At the PBEsol level, Cd substituting for Al (site 5 of 5) in Ag3Al5 in P4mm (1 in 20) shows a density of states within about 0.4 eV of the Fermi energy of 0.287 states/eV per atom.
According to HSE06, the $\mathrm{C_{N}}$ defect (site 1 of 2) in Y$_{5}$ZrN$_{6}$ in C2/m (substituted fraction x = 1/18) has a density of states within about 0.4 eV of the Fermi energy of 0.091 states/eV per atom.
According to AM05, the $\mathrm{Al_{Ni}}$ defect (site 2 of 5) in Mn$_{2}$CoPtNi$_{8}$ in P2/m (6.25% Al-doped) has a density of states within about 0.4 eV of the Fermi energy of 1.349 states/eV per atom, a spin polarization near E$_{F}$ of -16.36 %, a total spin moment m$_{s}$ of the cell of 23.52 μB and a largest local spin magnetic moment μ$_{spin}$ of 3.161 μB.
At the HSE06 level, the $\mathrm{Cd_{In}}$ defect (8-fold site) in Y$_{3}$In$_{4}$ in R-3 (substituted fraction x = 1/16) shows a density of states within about 0.4 eV of the Fermi energy of 0.502 states/eV per atom.
According to HSE06, the $\mathrm{V_{Al}}^{0}$ defect in Zn$_{7}$Al in C2/m (supercell size: 32 atoms) has a density of states within about 0.4 eV of the Fermi energy of 0.271 states/eV per atom.
At the HISS level, the $\mathrm{Cu_{Ir}}$ defect in CaIr$_{2}$Al$_{9}$ in P6/mmm (25% Cu-doped) shows a density of states within about 0.4 eV of the Fermi energy of 0.198 states/eV per atom.
At the HSE06 level, Mn substituting for In in InBi in P4/nmm (1 in 16) (remark: doubtful: it relaxed to a cell whose proportions differ from the given one's by over 8%) shows a density of states within about 0.4 eV of the Fermi energy of 0.327 states/eV per atom, a spin polarization near E$_{F}$ of 2.58 %, a total spin moment m$_{s}$ of the cell of 4.922 μB and a largest local spin magnetic moment μ$_{spin}$ of 4.746 μB.
According to HSE06, the $\mathrm{Ga_{Ni}}$ defect (site 6 of 6) in FeCoNi$_{3}$ in P3m1 (16.7% Ga-doped) (remark: doubtful: the cell isn't fully relaxed) has a density of states within about 0.4 eV of the Fermi energy of 0.464 states/eV per atom, a spin polarization near E$_{F}$ of -50.67 %, a total spin moment m$_{s}$ of the cell of 14.38 μB and a largest local spin magnetic moment μ$_{spin}$ of 3.342 μB.